When CsCl-structure NiAl(111) (Al-terminated) with one N_ads per cell (128 Å² surface cell) is calculated with r2SCAN, the average Al–N bond length between deposited atoms and the substrate is 1.94 angstrom and the average Ni–N bond length between deposited atoms and the substrate is 1.88 angstrom.